Computed values

RhCu5 (P4/mmm) by PBEsol+DMFT -> largest screened d-shell local moment in the paramagnetic phase 0.201 μB, maximum instantaneous local moment of a d shell 1.185 μB, mass enhancement factor 1.174
L12 Pd3Fe by PBEsol+DMFT -> largest screened d-shell local moment in the paramagnetic phase 3.014 μB, maximum instantaneous local moment of a d shell 3.118 μB
B2 CoFe (Pm-3m), +2.4% biaxial strain in the (110) plane by PBEsol+DMFT -> largest screened d-shell local moment in the paramagnetic phase 2.464 μB, maximum instantaneous local moment of a d shell 2.713 μB
Ti5Ag3 (P-4m2) by PBEsol+DMFT -> largest screened d-shell local moment in the paramagnetic phase 0.587 μB, maximum instantaneous local moment of a d shell 1.766 μB, mass enhancement factor 1.323
Mo3TaCN (Imm2) by PBEsol+DMFT -> largest screened d-shell local moment in the paramagnetic phase 0.060 μB, maximum instantaneous local moment of a d shell 1.741 μB, mass enhancement factor 1.104
VPd2Ag (I4/mmm), on the lattice of VPd2Cu by PBEsol+DMFT -> largest screened d-shell local moment in the paramagnetic phase 1.496 μB, maximum instantaneous local moment of a d shell 2.373 μB, mass enhancement factor 2.453
Rh2AlSi2 (rhodium aluminum silicide) (C2/m) by PBEsol+DMFT -> largest screened d-shell local moment in the paramagnetic phase 0.031 μB, maximum instantaneous local moment of a d shell 1.113 μB, mass enhancement factor 1.033
NiAuSn2 (P-3m1) by PBEsol+DMFT -> largest screened d-shell local moment in the paramagnetic phase 0.068 μB, maximum instantaneous local moment of a d shell 0.954 μB, mass enhancement factor 1.133